Calculated properties

When trigonal TaSnSSe₃ (P3m1, trigonal) is calculated with rVV10, the lowest optical phonon frequency at Γ (imaginary shown as negative) is 22.53 cm⁻¹.
When orthorhombic BaCaZnAs₂ (Cmc2₁, orthorhombic) is calculated with PET-OMat-S (machine-learned potential) (remark: without LO-TO splitting), the highest phonon wavenumber at q = 0 (without LO–TO splitting) is 234 cm⁻¹.
In experiments on Mg0.5Zn0.5O (alloy), the band gap is 4.5 eV (film, metastable solid solution). We ran GW (G0W0 from r²SCAN) on MgZnO2 (I41/amd) (-2.25% biaxial strain in the (001) plane, other dimensions held) and found that its calculated band gap is 4.39 eV.
We ran DFT-PBEsol on monoclinic RbC₂O₂ (C2/m, monoclinic) (on the lattice of CsC2O2) and found that its calculated lowest direct band-gap energy E_dir is 2.800 eV.
We ran DFT-r2SCAN on tetragonal MgCd₂S₂Se (I4̄m2, tetragonal) (+1.6% biaxial strain in the (001) plane) and found that its lattice constant a is 4.244 Å, its length of lattice vector c is 17.11 Å, its crystallographic density D_x is 4.227 g/cm^3, its average nearest-neighbor distance is 2.529 Å, its minimum first-shell distance around Mg is 2.468 Å and its distance from magnesium to the furthest atom in its first coordination sphere is 2.468 Å.
We ran PET-OMat-S (machine-learned potential) on rhombohedral KGdTe₂ (R3̄m, rhombohedral) and found that its lowest optical phonon frequency at Γ (imaginary shown as negative) is 83.00 cm⁻¹.
We ran DFT-HSE06 on NbZr3Ga2 (Fmm2) and found that its calculated band gap is 0.00 eV.
We ran rVV10 on monoclinic CoAsO₄ (C2/m, monoclinic) (at 4 GPa) (remark: without LO-TO splitting) and found that its highest phonon wavenumber at q = 0 (without LO–TO splitting) is 635 cm⁻¹.
When monoclinic ordered AlTe₀.₇₅S₀.₂₅ (Cm, monoclinic) is calculated with r²SCAN+D3(BJ)-ATM, the cell volume per atom is 29.4 Å3/atom.
When Cd2SnSiAs4 (I-42m) is calculated with DFT-HSE06, the lowest optical phonon frequency at Γ (imaginary shown as negative) is 52.25 cm⁻¹.
We ran DFT-PBEsol on NaAg2ScCl6 (R-3) (-1% uniaxial strain along [1-100]) and found that its cell volume per atom is 23.2 Å3/atom.
When tetragonal Pt₂Rh₃Al₅ (P4/mmm, tetragonal) is calculated with optB86b-vdW, the D(E) averaged from about 0.2 eV below to about 0.2 eV above E_F is 0.416 states/eV per atom.
When tetragonal Pt₂CdAl (P4/mmm, tetragonal) (on the lattice of Pt2CdZn) is calculated with DFT-r2SCAN, the average nearest-neighbor distance is 2.671 Å and the average distance from the Al site to its 12 nearest neighbors is 2.699 Å.
We ran r²SCAN+SOC on orthorhombic LuZnAl (Imma, orthorhombic) (on the lattice of LaZnAl) (remark: doubtful: the average over energy may be far from the value at the Fermi level itself, and can even change the other way) and found that its D(E) averaged from about 0.2 eV below to about 0.2 eV above E_F is 0.619 states/eV per atom.
When cubic MnGa (P2₁3, cubic) is calculated with DFT-HSE06, the calculated band gap is 0.00 eV.
We ran optB88-vdW on tetragonal Zr₂PtNiGe₂ (P4̄m2, tetragonal) and found that its cell volume per atom is 18.5 Å3/atom.
We ran mTASK on tetragonal K₂FeGeTe₄ (I4̄2m, tetragonal) (-1% uniaxial strain along [001]) (remark: doubtful: the run may have ended in a false, metastable or unconverged electronic or spin state) and found that its calculated band gap is 0.58 eV.
When NaScBi2O6 (R3) (+3% biaxial strain in the (0001) plane, other dimensions held) is calculated with r²SCAN+D3(BJ) (remark: doubtful), the total (electronic + ionic) dielectric constant is 28.2.
When Pb2HgSnTe4 (P4mm) is calculated with DFT (LDA), the lowest optical phonon frequency at Γ (imaginary shown as negative) is 11.65 cm⁻¹.
We ran DFT-r2SCAN on monoclinic Cu₂InGaSe₂Te₂ (C2, monoclinic) and found that its lowest optical phonon frequency at Γ (imaginary shown as negative) is 55.66 cm⁻¹.
We ran DFT-PBEsol on VPd3 (Pm-3m) (+2.4% biaxial strain in the (111) plane) (remark: not the ground state; without LO-TO splitting) and found that its highest phonon wavenumber at q = 0 (without LO–TO splitting) is 218 cm⁻¹.
We ran N12-SX on trigonal Hf₂VSe₄Te₂ (P3m1, trigonal) and found that its maximum local spin moment is 1.596 μB.
When tetragonal ordered ZnIn₀.₅Ga₀.₅ (P4/mmm, tetragonal) is calculated with DFT-PBEsol, the ΔH_f is 0.11 eV atom⁻¹.
We ran vdW-DF-cx on monoclinic Zr₂Mo (C2/m, monoclinic) and found that its D(E) averaged from about 0.2 eV below to about 0.2 eV above E_F is 1.321 states/eV per atom and its mean carrier speed at the Fermi energy is 3.430 10⁵ m/s.